Computed values

crystal & space group & case & method & remark & VBM depth below vacuum [eV] & measured \\
\hline
trigonal Rb$_{2}$LiCrI$_{6}$ & P$\bar{3}$m1 & (10$\bar{1}$0) facet, 20.5 Å thick film & r²SCAN+rVV10 & - & 5.49 & - \\
orthorhombic CuInS$_{2}$ & Pnma & (010) facet, 9.5 Å thick film & N12 & - & 5.08 & CuInS2 (I-42d): ionisation energy = 5.05 eV \\
CaHfV2O8 & I-4m2 & (100) surface, 3.5 Å film & PBEsol+U & - & 6.88 & - \\
SrV2O6 & C2/m & (010) surface, 5.4 Å film & DFT-HSE06 & - & 7.54 & - \\
monoclinic Hf$_{3}$Zr$_{2}$S$_{5}$Se$_{5}$ & Cm & sheet, number of layers: 1 & sX-LDA & - & 6.45 & - \\
monoclinic Sr$_{2}$Mn$_{2}$SnO$_{8}$ & C2/m & (110) facet, 10.4 Å thick film & DFT-r2SCAN & - & 4.70 & - \\
orthorhombic Ga$_{5}$PAs$_{4}$ & Imm2 & (100) facet, 4.0 Å thick film & HSE06@PBE & - & 5.72 & - \\
monoclinic Mg$_{2}$Cd$_{3}$Te$_{5}$ & C2 & (100) facet, 5.1 Å thick film & DFT-r2SCAN & - & 5.87 & - \\
monoclinic AgZnInSe$_{3}$ & Cm & (010) facet, 6.2 Å thick film & DFT-PBEsol & - & 5.46 & - \\
trigonal Cd$_{5}$ZnS$_{2}$Se$_{4}$ & P31m & (10$\bar{1}$0) facet, 12.6 Å thick film & DFT-r2SCAN & - & 6.07 & - \\
InAlS3 & C2/m & sheet, 1 layer & DFT (LDA) & - & 6.84 & - \\
monoclinic Ca$_{5}$S$_{4}$Se & C2/m & (010) facet, 6.0 Å thick film & HSE12s & - & 4.57 & - \\
monoclinic Hf$_{4}$Se$_{5}$Te$_{3}$ & Pm & sheet, number of layers: 1 & TM & - & 4.98 & - \\
monoclinic In$_{2}$Al$_{3}$P$_{2}$As$_{3}$ & C2 & (100) facet, 18.2 Å thick film & DFT-HSE06 & - & 5.01 & - \\
monoclinic Cs$_{2}$TeO$_{2}$F$_{4}$ & C2/m & (010) facet, 12.5 Å thick film & HSE12s & - & 7.62 & - \\
In2SeS & P63mc & sheet, 1 layer & HISS & doubtful & 7.11 & - \\